Simulation summary

formula  method  remark  trap's binding energy [eV]
hydrogen in molybdenum with 3000 ppm of titanium at −0.8 GPa and 60°C  GGA-PBE  positive pressure is hydrostatic tension  0.207